{"formula": "(001) bcc iron surface", "sg": "Im-3m", "case": "film thickness 8.4 Å", "xc": "PBEsol", "density of electronic states g(E) within roughly 0.2 eV on either side of the Fermi level [states/eV per atom]": 1.385, "spin polarization around the Fermi energy [%]": -27.09, "highest spin magnetic moment among all atomic sites [μ_B]": 2.880}
{"formula": "2H-molybdenum diselenide", "case": "Sb_Mo, doped at 1 in 8, biaxially strained by +3% in the (0001) plane", "xc": "B3LYP", "net magnetic moment of the simulation cell (spin only) [μ_B]": 1, "highest spin magnetic moment among all atomic sites [μ_B]": 0.328}
{"formula": "(100) GeSi3TaTi surface", "sg": "C2", "case": "film thickness 8.4 Å", "xc": "PBEsol", "computed band gap Eg [eV]": 0.00}
{"formula": "Hg4S3Te3Zn2", "sg": "Pm", "xc": "mBJ", "remark": "doubtful: so small a gap may close between the k-points", "computed band gap Eg [eV]": 0.02}
{"formula": "SnSi3", "sg": "Pmn21", "case": "(100) surface, 8.1 Å film, hydrogen-capped", "xc": "r²SCAN", "computed band gap Eg [eV]": 1.36}
{"formula": "LaLuO6Y2", "sg": "P3m1", "xc": "HSE06@PBE", "computed band gap Eg [eV]": 5.99}
{"formula": "(010) N3NbTiZr surface", "sg": "Imm2", "case": "film thickness 8.8 Å", "xc": "WC", "remark": "doubtful: it includes the strain energy of another functional's geometry", "specific surface energy [J m⁻²]": 1.69}
{"formula": "SrAg2", "sg": "Imma", "case": "neutral Ag vacancy, 24-atom cell", "xc": "r²SCAN", "mean outward displacement of first-shell atoms from the defect site [angstrom]": 0.004, "maximum host-atom displacement [angstrom]": 0.138}
{"formula": "KNaO6Ta2", "sg": "R3", "xc": "PW91", "electron effective mass m* [m_0]": 2.93}
{"formula": "Ga2Al3P2As3", "sg": "Cm", "case": "S substituting for P (next to 3 Al and 1 Ga), 12.5% S", "xc": "PBE", "computed largest energy gap near the Fermi level [eV]": 1.318, "computed energy gap between occupied and unoccupied states [eV]": 0.000}
{"formula": "Co2Cu2Al", "sg": "Imm2", "case": "(110) surface, 6.2 Å film", "xc": "PBEsol", "⟨dNN⟩ [angstrom]": 2.426, "separation of the film's two opposite outermost atomic planes [angstrom]": 4.567, "shortest interatomic distance d_min [angstrom]": 2.337}
{"formula": "C3Si12Sn", "sg": "P3m1", "xc": "MACE-MPA-0 (machine-learned potential)", "volume per atom [Å^3/atom]": 17.1}